DFT results

Task: estimate the r2SCAN+rVV10 result for the band of the torsion of BH2 bonded to Si (one mode per cell) at the reacting site after the step BH3(g) → BH2* + H* (at the two atoms of one dimer (bare Si and bare Si)) on clean Si(001)-2×1 (2.4 nm² cell) (remark: the product may have lower forms).
Answer: harmonic wavenumber 479 cm-1

Task: estimate the r2SCAN+rVV10 result for the band of the rock of CH3 bonded to N (mixed with the antisymmetric deformation of CH3 bonded to N; the highest in wavenumber of 6 such; one mode per cell) at the reacting site after the step O-H* + SiMe2(NMe2)2 → O-SiMe(NMe2)2* + CH4 on amorphous SiO₂ with 4.1 OH/nm² (1.5 nm² surface cell) (remark: such values missed their lab check in r2SCAN+rVV10; one small patch, and a learned potential made the glass; the product may have lower forms).
Answer: harmonic wavenumber 1323 cm-1 and harmonic wavenumber with D in place of H 1251 cm-1